Computed values

PdPtCs4 in R-3m was studied in DFT (PBEsol), where its shear modulus (Hill average) equals 5.12 GPa, its Young's modulus (Hill average) equals 13.52 GPa, its elastic constant C11 equals 18.99 GPa, its elastic constant C12 equals 8.45 GPa and its elastic constant C13 equals 10.11 GPa.
NiCoMn2 in Pmmm was studied in PET-OMat-S (machine-learned potential), where its shear modulus (Hill average) equals 116.5 GPa and its Young's modulus (Hill average) equals 285.5 GPa.
BiNaSe2 in R-3m was studied in r2SCAN meta-GGA, where its shear modulus (Hill average) equals 23.76 GPa, its Young's modulus (Hill average) equals 59.08 GPa, its elastic constant C11 equals 80.89 GPa, its elastic constant C12 equals 22.91 GPa and its elastic constant C13 equals 22.62 GPa.
Within Stillinger-Weber (force field), ordered Cd0.5Zn0.5Te in Pmc2_1 is found to have a shear modulus (Hill average) of 20.04 GPa, a Young's modulus (Hill average) of 52.69 GPa, a Poisson's ratio (Hill average) of 0.315, a longitudinal speed of sound in a polycrystal of 3.578 km/s, a transverse speed of sound in a polycrystal of 1.861 km/s and an elastic Debye temperature of 197.2 K.
ordered InP0.25Sb0.75 in Cm was studied in PET-OMAD-S (machine-learned potential), where its shear modulus (Hill average) equals 19.40 GPa, its Young's modulus (Hill average) equals 51.00 GPa, its Poisson's ratio (Hill average) equals 0.314, its Vickers hardness (empirical estimate) equals 2.929 GPa, its longitudinal speed of sound in a polycrystal equals 3.598 km/s and its transverse speed of sound in a polycrystal equals 1.872 km/s.
VTiPb2O6 in P4/mmm was studied in PET-OMat-S (machine-learned potential), where its shear modulus (Hill average) equals 56.11 GPa, its Young's modulus (Hill average) equals 151.2 GPa, its elastic constant C11 equals 219.9 GPa, its elastic constant C12 equals 105.8 GPa, its elastic constant C13 equals 160.7 GPa and its elastic constant C33 equals 206.8 GPa.
SrAl2Ga2 in P-3m1 was studied in PET-MAD-S 1.6 (machine-learned potential), where its shear modulus (Hill average) equals 18.93 GPa, its Young's modulus (Hill average) equals 49.79 GPa, its elastic constant C11 equals 81.73 GPa, its elastic constant C12 equals 31.31 GPa, its elastic constant C13 equals 36.12 GPa and its elastic constant C33 equals 47.38 GPa.
Within EAM (force field), PdCo2Fe in P-6m2 is found to have a shear modulus (Hill average) of 50.05 GPa, a Young's modulus (Hill average) of 136.0 GPa, an elastic constant C11 of 231.8 GPa, an elastic constant C12 of 150.0 GPa, an elastic constant C13 of 103.9 GPa and an elastic constant C33 of 260.9 GPa.